Compound  Space group  Case  Theory  Result
tetragonal Sn2TiO4 (tin titanium oxide)  P4_2/mbc, tetragonal  ε_[110] = +1.5%, uniaxial  r²SCAN  hole eff. mass (directional harmonic avg.) 0.902 m₀; strain energy 1.067 meV atom⁻¹; uniaxial stress (+ tensile, − compressive) 1.709 GPa
tetragonal AuRb5O2Se  P4/mmm, tetragonal  -  SCAN+rVV10  formation energy per atom -1.23 eV/atom